Q: What does scalar-relativistic r2SCAN give for a neutral Br atom interacting with a neutral Os atom in vacuum (lowest electronic state found, the interaction energy over the bare nuclei's repulsion) (remark: not checked against measurements)?
A: The V(r)/[Z₁Z₂e²/(4πε₀r)] at a separation of 0.35 Å is 0.0829, the V(r)/[Z₁Z₂e²/(4πε₀r)] at a separation of 0.4 Å is 0.0649, the V(r)/[Z₁Z₂e²/(4πε₀r)] at a separation of 0.45 Å is 0.0516, the V(r)/[Z₁Z₂e²/(4πε₀r)] at a separation of 0.5 Å is 0.0409, the V(r)/[Z₁Z₂e²/(4πε₀r)] at a separation of 0.6 Å is 0.0257 and the V(r)/[Z₁Z₂e²/(4πε₀r)] at a separation of 0.7 Å is 0.0168.

Q: What does scalar-relativistic r2SCAN give for a neutral Ne atom interacting with a neutral Mg atom in vacuum (lowest electronic state found, the interaction energy over the bare nuclei's repulsion) (remark: not checked against measurements)?
A: The V(r)/[Z₁Z₂e²/(4πε₀r)] at a separation of 0.1 Å is 0.526, the V(r)/[Z₁Z₂e²/(4πε₀r)] at a separation of 0.125 Å is 0.461, the V(r)/[Z₁Z₂e²/(4πε₀r)] at a separation of 0.15 Å is 0.410, the V(r)/[Z₁Z₂e²/(4πε₀r)] at a separation of 0.2 Å is 0.330, the V(r)/[Z₁Z₂e²/(4πε₀r)] at a separation of 0.25 Å is 0.266 and the V(r)/[Z₁Z₂e²/(4πε₀r)] at a separation of 0.3 Å is 0.213.

Task: estimate the scalar-relativistic r2SCAN result for an isolated pair of neutral Ca and Hg atoms (lowest electronic state found, the interaction energy over the bare nuclei's repulsion) (remark: not checked against measurements).
Answer: V(r)/[Z₁Z₂e²/(4πε₀r)] at a separation of 1.3 Å 0.00287, V(r)/[Z₁Z₂e²/(4πε₀r)] at a separation of 1.4 Å 0.00213, V(r)/[Z₁Z₂e²/(4πε₀r)] at a separation of 1.5 Å 0.00159, V(r)/[Z₁Z₂e²/(4πε₀r)] at a separation of 1.6 Å 0.00121, V(r)/[Z₁Z₂e²/(4πε₀r)] at a separation of 1.8 Å 0.000700 and V(r)/[Z₁Z₂e²/(4πε₀r)] at a separation of 2 Å 0.000404

Task: estimate the scalar-relativistic r2SCAN result for an isolated pair of neutral V and Cr atoms (lowest electronic state found, the interaction energy over the bare nuclei's repulsion) (remark: not checked against measurements).
Answer: V(r)/[Z₁Z₂e²/(4πε₀r)] at a separation of 0.2 Å 0.260, V(r)/[Z₁Z₂e²/(4πε₀r)] at a separation of 0.25 Å 0.201, V(r)/[Z₁Z₂e²/(4πε₀r)] at a separation of 0.3 Å 0.154, V(r)/[Z₁Z₂e²/(4πε₀r)] at a separation of 0.35 Å 0.120, V(r)/[Z₁Z₂e²/(4πε₀r)] at a separation of 0.4 Å 0.0961 and V(r)/[Z₁Z₂e²/(4πε₀r)] at a separation of 0.45 Å 0.0786

Task: estimate the scalar-relativistic r2SCAN result for a neutral Fe atom interacting with a neutral Te atom in vacuum (lowest electronic state found, the interaction energy over the bare nuclei's repulsion) (remark: not checked against measurements).
Answer: V(r)/[Z₁Z₂e²/(4πε₀r)] at a separation of 1.3 Å 0.00281, V(r)/[Z₁Z₂e²/(4πε₀r)] at a separation of 1.4 Å 0.00193, V(r)/[Z₁Z₂e²/(4πε₀r)] at a separation of 1.5 Å 0.00127, V(r)/[Z₁Z₂e²/(4πε₀r)] at a separation of 1.6 Å 0.000773, V(r)/[Z₁Z₂e²/(4πε₀r)] at a separation of 1.8 Å 0.000147 and V(r)/[Z₁Z₂e²/(4πε₀r)] at a separation of 2 Å -0.000169

Task: estimate the scalar-relativistic r2SCAN result for a neutral I atom interacting with a neutral Xe atom in vacuum (lowest electronic state found, the interaction energy over the bare nuclei's repulsion) (remark: not checked against measurements).
Answer: V(r)/[Z₁Z₂e²/(4πε₀r)] at a separation of 2.4 Å 0.000171, V(r)/[Z₁Z₂e²/(4πε₀r)] at a separation of 2.6 Å 8.47e-05, V(r)/[Z₁Z₂e²/(4πε₀r)] at a separation of 2.8 Å 3.69e-05, V(r)/[Z₁Z₂e²/(4πε₀r)] at a separation of 3 Å 1.2e-05, V(r)/[Z₁Z₂e²/(4πε₀r)] at a separation of 3.25 Å -1.56e-06 and V(r)/[Z₁Z₂e²/(4πε₀r)] at a separation of 3.5 Å -5.79e-06

Task: estimate the scalar-relativistic r2SCAN result for a neutral Fe atom interacting with a neutral Ru atom in vacuum (lowest electronic state found, the interaction energy over the bare nuclei's repulsion) (remark: not checked against measurements).
Answer: V(r)/[Z₁Z₂e²/(4πε₀r)] at a separation of 0.25 Å 0.176, V(r)/[Z₁Z₂e²/(4πε₀r)] at a separation of 0.3 Å 0.136, V(r)/[Z₁Z₂e²/(4πε₀r)] at a separation of 0.35 Å 0.106, V(r)/[Z₁Z₂e²/(4πε₀r)] at a separation of 0.4 Å 0.0843, V(r)/[Z₁Z₂e²/(4πε₀r)] at a separation of 0.45 Å 0.0677 and V(r)/[Z₁Z₂e²/(4πε₀r)] at a separation of 0.5 Å 0.0551

Q: What does scalar-relativistic r2SCAN give for a neutral Na atom interacting with a neutral Fe atom in vacuum (lowest electronic state found, the interaction energy over the bare nuclei's repulsion) (remark: not checked against measurements)?
A: The V(r)/[Z₁Z₂e²/(4πε₀r)] at a separation of 1 Å is 0.0125, the V(r)/[Z₁Z₂e²/(4πε₀r)] at a separation of 1.1 Å is 0.00871, the V(r)/[Z₁Z₂e²/(4πε₀r)] at a separation of 1.2 Å is 0.00606, the V(r)/[Z₁Z₂e²/(4πε₀r)] at a separation of 1.3 Å is 0.00432, the V(r)/[Z₁Z₂e²/(4πε₀r)] at a separation of 1.4 Å is 0.00305 and the V(r)/[Z₁Z₂e²/(4πε₀r)] at a separation of 1.5 Å is 0.00213.

Q: What does scalar-relativistic r2SCAN give for a neutral Ag atom interacting with a neutral Bi atom in vacuum (lowest electronic state found, the interaction energy over the bare nuclei's repulsion) (remark: not checked against measurements; lacks spin-orbit coupling, which matters here)?
A: The V(r)/[Z₁Z₂e²/(4πε₀r)] at a separation of 1.2 Å is 0.00304, the V(r)/[Z₁Z₂e²/(4πε₀r)] at a separation of 1.3 Å is 0.00213, the V(r)/[Z₁Z₂e²/(4πε₀r)] at a separation of 1.4 Å is 0.00148, the V(r)/[Z₁Z₂e²/(4πε₀r)] at a separation of 1.5 Å is 0.00102, the V(r)/[Z₁Z₂e²/(4πε₀r)] at a separation of 1.6 Å is 0.000687 and the V(r)/[Z₁Z₂e²/(4πε₀r)] at a separation of 1.8 Å is 0.000289.

Task: estimate the scalar-relativistic r2SCAN result for an isolated Pt⁰–Pt⁰ atom pair (lowest electronic state found, the interaction energy over the bare nuclei's repulsion) (remark: not checked against measurements; lacks spin-orbit coupling, which matters here).
Answer: V(r)/[Z₁Z₂e²/(4πε₀r)] at a separation of 2 Å -4.65e-05 and V(r)/[Z₁Z₂e²/(4πε₀r)] at a separation of 2.2 Å -8.89e-05

Q: What does scalar-relativistic r2SCAN give for a neutral Si atom interacting with a neutral Pt atom in vacuum (lowest electronic state found, the interaction energy over the bare nuclei's repulsion) (remark: not checked against measurements; lacks spin-orbit coupling, which matters here)?
A: The V(r)/[Z₁Z₂e²/(4πε₀r)] at a separation of 1.5 Å is 0.000525, the V(r)/[Z₁Z₂e²/(4πε₀r)] at a separation of 1.6 Å is 6.27e-05, the V(r)/[Z₁Z₂e²/(4πε₀r)] at a separation of 1.8 Å is -0.000483 and the V(r)/[Z₁Z₂e²/(4πε₀r)] at a separation of 2 Å is -0.000710.

Task: estimate the scalar-relativistic r2SCAN result for a neutral Sn atom interacting with a neutral W atom in vacuum (lowest electronic state found, the interaction energy over the bare nuclei's repulsion) (remark: not checked against measurements; lacks spin-orbit coupling, which matters here).
Answer: V(r)/[Z₁Z₂e²/(4πε₀r)] at a separation of 1.8 Å 0.000273, V(r)/[Z₁Z₂e²/(4πε₀r)] at a separation of 2 Å 7e-05, V(r)/[Z₁Z₂e²/(4πε₀r)] at a separation of 2.2 Å -2.78e-05 and V(r)/[Z₁Z₂e²/(4πε₀r)] at a separation of 2.4 Å -8.46e-05

Q: What does scalar-relativistic r2SCAN give for a neutral Ti atom interacting with a neutral Ge atom in vacuum (lowest electronic state found, the interaction energy over the bare nuclei's repulsion) (remark: not checked against measurements; r2SCAN's free Ti atom has a configuration that isn't the lowest in CCSD(T))?
A: The V(r)/[Z₁Z₂e²/(4πε₀r)] at a separation of 0.9 Å is 0.0141, the V(r)/[Z₁Z₂e²/(4πε₀r)] at a separation of 1 Å is 0.00998, the V(r)/[Z₁Z₂e²/(4πε₀r)] at a separation of 1.1 Å is 0.00699, the V(r)/[Z₁Z₂e²/(4πε₀r)] at a separation of 1.2 Å is 0.00485, the V(r)/[Z₁Z₂e²/(4πε₀r)] at a separation of 1.3 Å is 0.00332 and the V(r)/[Z₁Z₂e²/(4πε₀r)] at a separation of 1.4 Å is 0.00224.

Q: What does scalar-relativistic r2SCAN give for a neutral Fe atom interacting with a neutral Pb atom in vacuum (lowest electronic state found, the interaction energy over the bare nuclei's repulsion) (remark: not checked against measurements)?
A: The V(r)/[Z₁Z₂e²/(4πε₀r)] at a separation of 0.8 Å is 0.0124 and the V(r)/[Z₁Z₂e²/(4πε₀r)] at a separation of 0.9 Å is 0.00865.

Q: What does scalar-relativistic r2SCAN give for a neutral Mo atom interacting with a neutral Bi atom in vacuum (lowest electronic state found, the interaction energy over the bare nuclei's repulsion) (remark: not checked against measurements)?
A: The V(r)/[Z₁Z₂e²/(4πε₀r)] at a separation of 0.4 Å is 0.0632, the V(r)/[Z₁Z₂e²/(4πε₀r)] at a separation of 0.45 Å is 0.0497, the V(r)/[Z₁Z₂e²/(4πε₀r)] at a separation of 0.5 Å is 0.0397, the V(r)/[Z₁Z₂e²/(4πε₀r)] at a separation of 0.6 Å is 0.0265, the V(r)/[Z₁Z₂e²/(4πε₀r)] at a separation of 0.7 Å is 0.0181 and the V(r)/[Z₁Z₂e²/(4πε₀r)] at a separation of 0.8 Å is 0.0123.

Q: What does scalar-relativistic r2SCAN give for an isolated pair of neutral C and Ti atoms (lowest electronic state found, the interaction energy over the bare nuclei's repulsion) (remark: not checked against measurements)?
A: The V(r)/[Z₁Z₂e²/(4πε₀r)] at a separation of 0.35 Å is 0.155, the V(r)/[Z₁Z₂e²/(4πε₀r)] at a separation of 0.4 Å is 0.128, the V(r)/[Z₁Z₂e²/(4πε₀r)] at a separation of 0.45 Å is 0.107 and the V(r)/[Z₁Z₂e²/(4πε₀r)] at a separation of 0.5 Å is 0.0898.